Simulation summary

## Sc2BiGaO (P4/mmm)
DFT-r2SCAN results
remark: doubtful: the cell and its end members may not have kept one structure
energy relative to the composition-weighted average of Sc3GaO and Bi3GaO in their Pm-3m forms: 15.03 meV per atom

## ScBi5Ga2O2 (I4/mmm)
DFT-HSE06 results
remark: doubtful: the cell and its end members may not have kept one structure
energy relative to the composition-weighted average of Sc3GaO and Bi3GaO in their Pm-3m forms: -118.6 meV per atom